Calculated properties

DFT (LDA) predicts that AgAl2Se4 (P-42m) has a softest optical mode frequency at q = 0 (negative if unstable) of 61.73 1/cm.
PET-MAD-S 1.6 (machine-learned potential) predicts that In₄NP₂Sb (Pmm2, #25) has a softest optical mode frequency at q = 0 (negative if unstable) of 40.76 1/cm.
DFT-HSE06 predicts that Cu₂LuMg (Amm2, #38) has a softest optical mode frequency at q = 0 (negative if unstable) of 107.7 1/cm.
EAM (force field) predicts that AlMo₂Ti₃ (P4/mmm, #123) (remark: doubtful: it relaxed to a cell whose proportions differ from the given one's by over 8%) has a softest optical mode frequency at q = 0 (negative if unstable) of 107.8 1/cm.
EAM (force field) gives FeCo6Pt7 (C2/m) a softest optical mode frequency at q = 0 (negative if unstable) of 48.27 1/cm.
DFT-PBEsol predicts that GaHf₄O₈ (F-43m, #216) has a softest optical mode frequency at q = 0 (negative if unstable) of 48.31 1/cm.
MACE-MPA-0 (machine-learned potential) predicts that Cu₆RhMn (Fmmm, #69) has a softest optical mode frequency at q = 0 (negative if unstable) of 101.5 1/cm.
DFT-PBEsol predicts that BiMnKCl₆ (P312, #149) has a softest optical mode frequency at q = 0 (negative if unstable) of 28.83 1/cm.
PET-OMat-S (machine-learned potential) predicts that HfCo3Si4 (Pm) (remark: doubtful: it relaxed to a cell whose proportions differ from the given one's by over 8%) has a softest optical mode frequency at q = 0 (negative if unstable) of 95.93 1/cm.
MACE-MPA-0+D3(BJ) (machine-learned potential) predicts that AlInS₂Se (Cmc2₁, #36) has a softest optical mode frequency at q = 0 (negative if unstable) of 41.85 1/cm.
PET-OMAD-S+D3(BJ) (machine-learned potential) predicts that tetragonal CHN (pressurized to 0.5 GPa) has a softest optical mode frequency at q = 0 (negative if unstable) of 228.5 1/cm.
PET-OMAD-S (machine-learned potential) gives Sn₂HgMgP₄ (I-4, #82) a softest optical mode frequency at q = 0 (negative if unstable) of 53.99 1/cm.
DFT-PBEsol predicts that NbTaMn (P3m1, #156) has a softest optical mode frequency at q = 0 (negative if unstable) of 169.3 1/cm.
SevenNet-0 (machine-learned potential) predicts that In₂Ca₃O₆ (I4/mmm, #139) has a softest optical mode frequency at q = 0 (negative if unstable) of -158.3 1/cm.
PET-OMat-S (machine-learned potential) predicts that Ti5W3C2N2 (C2) has a softest optical mode frequency at q = 0 (negative if unstable) of 58.00 1/cm.
DFT-PBEsol predicts that InWCl₆ (F-43m, #216) has a softest optical mode frequency at q = 0 (negative if unstable) of -31.13 1/cm.
DFT-PBEsol predicts that Zn₅CdS₄Te₂ (R3, #146) has a softest optical mode frequency at q = 0 (negative if unstable) of 50.60 1/cm.
r²SCAN+rVV10 predicts that C₁₀HgMn₂O₁₀ (P-1, #2) (+3% equibiaxial strain in (010)) has a softest optical mode frequency at q = 0 (negative if unstable) of 45.83 1/cm.
MACE-MPA-0+D3(BJ) (machine-learned potential) predicts that C₁₀H₁₀Cl₄N₂Pt (C2/m, #12) (pressurized to 2 GPa) has a softest optical mode frequency at q = 0 (negative if unstable) of 53.69 1/cm.
DFT-r2SCAN predicts that a sheet of TiS2 (+3% biaxial strain in its plane) has a softest optical mode frequency at q = 0 (negative if unstable) of 119.0 1/cm.
DFT-PBEsol gives Cu₂Pd₃Mg (P-3m1, #164) a softest optical mode frequency at q = 0 (negative if unstable) of 96.62 1/cm, an optical reflectivity at a wavelength of 589 nm of 63.90 %, a n at 589 nm of 2.260, an optical extinction coefficient at a wavelength of 589 nm of 3.797 and an optical extinction coefficient at a wavelength of 193 nm of 1.421.
SevenNet-l3i5 (machine-learned potential) predicts that GaPtMo (Cmmm, #65) has a softest optical mode frequency at q = 0 (negative if unstable) of -61.66 1/cm.
r²SCAN+D3(BJ) gives hafnium disulfide (P-3m1, #164) (in the unit cell of HfSe₂) a softest optical mode frequency at q = 0 (negative if unstable) of 142.5 1/cm.
SevenNet-l3i5 (machine-learned potential) gives Ru2NiCu2Al5 (Cm) a softest optical mode frequency at q = 0 (negative if unstable) of 103.1 1/cm.